First-principles data

[TASK on r2SCAN geometries] Sn-substituted AlAs (F-43m, Al-site dopant fraction 6.25%, dopant concentration 1.4×10²¹ cm⁻³), periodic array of neutral dopants, at the undoped r2SCAN lattice, no spin-orbit coupling (remark: not checked against measurements; its carriers are neither clearly free nor bound): calculated Sn s in-gap level position (majority spin, mean) relative to the valence band maximum = 2.39 eV, calculated lower edge of the majority-spin Sn s in-gap level relative to the valence band maximum = 2.19 eV, calculated top of the majority-spin-channel Sn s defect band in the gap, referenced to the VBM = 2.49 eV, filling of the majority-spin Sn s level in the gap = 90 %, Sn-projected weight of the majority-spin Sn s level within the bandgap = 31 %